1. Ba₂CuSnS₅ [No. 36]: DFT-HSE06 magnitude of the largest Cu magnetic moment within atomic spheres 0.36 μ_B, magnitude of the largest S magnetic moment within atomic spheres 0.22 μ_B